Simulation summary

Compound & Space group & Case & Theory & Remark & Result & expt. \\
\hline
CaBiAsO6 & P312 & +1% biaxial strain in the (11-20) plane & GLLB-SC & - & calculated energy gap 3.65 eV & - \\
MgCuAl & P-62m & - & HSE06 & - & lowest optical phonon frequency at Γ (imaginary shown as negative) 108.1 cm^-1 & - \\
Na4Cl3Br & Pm-3m & - & AM05 & - & V/N 24.0 Å³ per atom & - \\
Mg4SnSiO8 & I-4 & - & r²SCAN & doubtful & m_h* (harmonic average over directions) 3.571 m_e & - \\
BaY2O4 (barium yttrium oxide) & Cmcm & on the lattice of BaLa2O4 & HSE12s & - & lowest optical phonon frequency at Γ (imaginary shown as negative) -130.7 cm^-1 & - \\
TiMo3S6Te2 & P3m1 & - & r2SCAN+D3(BJ) & - & lowest optical phonon frequency at Γ (imaginary shown as negative) 18.09 cm^-1 & - \\
GaAl3N2Sb2 & P3m1 & - & PET-OMat-S (machine-learned potential) & without LO-TO splitting & highest-frequency Γ mode without LO–TO splitting 657 cm^-1 & - \\
Sc3Ga & I4/mmm & - & AM05 & - & V/N 20.4 Å³ per atom & - \\
CsKSb2SSe3 & P1 & - & PET-OMAD-S (machine-learned potential) & - & polycrystalline shear modulus in the Voigt-Reuss-Hill approximation 6.90 GPa; Young's modulus (Voigt–Reuss–Hill average) 17.42 GPa; maximum phonon frequency at Γ (simulation cell) 313.0 cm^-1; ΔH_mix relative to K2Sb2SSe3 (P1) and Cs2Sb2SSe3 (P1) 18.39 meV/atom; isotropic Poisson ratio (VRH) 0.263; isotropic aggregate V_P 2.319 km s⁻¹ & - \\
CdBeZn2S4 & P3m1 & +4.5% shear strain between [1-100] and [0001] & HSE06+BSE & - & n_BSE(589 nm) 2.554 & - \\
HfTaIr4Zn2 & P4/mmm & - & r2SCAN+SOC & doubtful: it includes the strain energy of another functional's geometry & enthalpy of formation -0.72 eV/atom & - \\
LuScV2O8 & I-4m2 & - & HSE06 & - & enthalpy of formation -3.06 eV/atom & - \\
Cu3Au-type MnNi3 & - & +2% uniaxial strain along [110] & HSE06 & - & calculated energy gap 0.00 eV & unstrained MnNi3 (ordered fcc, Pm-3m): band gap 0 eV (metallic, no gap) \\
TaW3 & Immm & -2% biaxial strain in the (001) plane & EAM (force field) & - & strain energy per atom 21.34 meV/atom; average in-plane normal stress (+ tensile, − compressive) -10.92 GPa & - \\
SnCuGe & F-43m & - & MS0 & doubtful & density of states within about 0.2 eV of the Fermi energy 0.476 states/eV per atom; average Fermi velocity 10.15 10⁵ m/s & - \\
MgZn5 & P-6m2 & - & r²SCAN & - & theoretical density 6.344 g cm⁻³; average nearest-neighbor distance 2.691 Å; lattice parameter a 2.860 Å; unit-cell parameter c 12.97 Å; mean distance between the zinc site and the 12 closest atoms 2.779 Å & - \\
Au6BSn2 & Fm-3m & - & PET-OMat-S (machine-learned potential) & - & lowest optical phonon frequency at Γ (imaginary shown as negative) 25.66 cm^-1 & - \\
Ga2AlInAs3Sb & Cm & - & HSEsol+SOC & - & calculated energy gap 0.90 eV & - \\
SrAg2Ga & R-3m & -1.6% uniaxial strain along [1-100] & r2SCAN+D3(BJ)-ATM & - & V/N 23.8 Å³ per atom & - \\
HfZr2Se6 & P-31m & - & rev-vdW-DF2 & - & V/N 25.3 Å³ per atom & - \\
Sc2NbGaC & P4/mmm & - & HSE06 & - & enthalpy of formation -0.61 eV/atom & - \\
Ti4TaCo3 & P4/mmm & +0.8% uniaxial strain along [110] & r²SCAN & - & V/N 14.0 Å³ per atom & - \\
FePdPt2 & P4/mmm & - & N12 & - & density of states within about 0.2 eV of the Fermi energy 1.155 states/eV per atom; largest atomic spin magnetic moment 3.033 Bohr magnetons & - \\
wolframite-type scandium orthoniobate & P2/c & - & r²SCAN & - & mean distance between the scandium site and the 6 closest atoms 2.125 Å & - \\